Magnesium on the aluminum sublattice at the Sb-core 30° Shockley partial dislocation in aluminum antimonide (F-43m) (Burgers vector 1/6⟨112⟩, line along ⟨110⟩, glide plane (111), core structure: glide set, with its core atoms paired along the line, one defect per 17.5 Å of line) was studied in r²SCAN, where its shortest interatomic distance from Mg in the bulk crystal (charge state -1) equals 2.76 Å and its Löwdin charge of Mg in the bulk, charge state -1 equals 1.36 e.